Task: estimate the HSE06 hybrid DFT result for a (100)-oriented TiZnBi surface (I4/mmm) (12.5 Å slab).
Answer: density of states within about 0.2 eV of the Fermi level 0.469 states/eV per atom

Task: estimate the HSE06 hybrid DFT result for a (100)-oriented La2Ni2Ga surface (P4/mbm) (3.6 Å slab) (remark: doubtful).
Answer: density of states within about 0.2 eV of the Fermi level 0.507 states/eV per atom

Q: What does r2SCAN meta-GGA give for the (110) surface of ScV2 (I4/mmm) (9.0 Å film)?
A: The density of states within about 0.2 eV of the Fermi level is 1.058 states/eV per atom.

Task: estimate the SCAN+rVV10 result for InB2P2As (P3m1).
Answer: density of states within about 0.2 eV of the Fermi level 0.112 states/eV per atom

Task: estimate the r2SCAN+rVV10 result for Ru2RhPt (P4mm).
Answer: density of states within about 0.2 eV of the Fermi level 1.067 states/eV per atom and mean Fermi velocity 4.975 10⁵ m/s

Q: What does r2SCAN meta-GGA give for the (001) surface of CoPt2 (Cmcm) (9.5 Å film)?
A: The density of states within about 0.2 eV of the Fermi level is 0.829 states/eV per atom, the spin polarisation near the Fermi level is -38.38 % and the largest spin moment on one atom is 2.233 μB.

Task: estimate the DFT (PBEsol) result for Mg4Pd5Bi (P4/mmm).
Answer: density of states within about 0.2 eV of the Fermi level 0.376 states/eV per atom, shear modulus (Hill average) 28.74 GPa, Young's modulus (Hill average) 79.06 GPa, elastic constant C11 120.2 GPa, elastic constant C12 108.9 GPa and elastic constant C13 86.00 GPa

Task: estimate the DFT (PBEsol) result for the (11-20) surface of SrZnGa (P63/mmc) (9.1 Å film) (remark: doubtful).
Answer: density of states within about 0.2 eV of the Fermi level 0.836 states/eV per atom

Q: What does DFT (PBEsol) give for the (010) surface of Y6As5Bi (C2/m) (6.2 Å film)?
A: The density of states within about 0.2 eV of the Fermi level is 0.466 states/eV per atom.

Task: estimate the r2SCAN meta-GGA result for Hf2NiGe2 (C2/m).
Answer: density of states within about 0.2 eV of the Fermi level 0.475 states/eV per atom

Task: estimate the DFT (PBEsol) result for a (110)-oriented Hf5Co4Zn surface (P4/mmm) (8.9 Å slab).
Answer: density of states within about 0.2 eV of the Fermi level 0.769 states/eV per atom, spin polarisation near the Fermi level 5.62 % and largest spin moment on one atom 0.470 μB

Task: estimate the r2SCAN+rVV10 result for the (110) surface of TiNi4 (I4/m) (15.9 Å film).
Answer: density of states within about 0.2 eV of the Fermi level 1.135 states/eV per atom

Task: estimate the DFT (PBEsol) result for MgRuRhSi (F-43m).
Answer: density of states within about 0.2 eV of the Fermi level 0.306 states/eV per atom, mean Fermi velocity 7.490 10⁵ m/s, shear modulus (Hill average) 103.8 GPa, Young's modulus (Hill average) 266.8 GPa, elastic constant C11 372.2 GPa and elastic constant C12 125.2 GPa

Q: What does DFT (PBEsol) give for a (110)-oriented HfCoNiGa surface (F-43m) (8.5 Å slab)?
A: The density of states within about 0.2 eV of the Fermi level is 0.810 states/eV per atom and the largest spin moment on one atom is 0.000 μB.

Q: What does DFT (PBEsol) give for a (110) slab of ZrAu2Ga (~9 Å thick, outermost Au replaced by Cu)?
A: The density of states within about 0.2 eV of the Fermi level is 0.593 states/eV per atom.

Q: What does r2SCAN meta-GGA give for a (10-10)-oriented UIrSn surface (P-62m) (12.6 Å slab)?
A: The density of states within about 0.2 eV of the Fermi level is 0.825 states/eV per atom, the spin polarisation near the Fermi level is 28.18 % and the largest spin moment on one atom is 2.197 μB.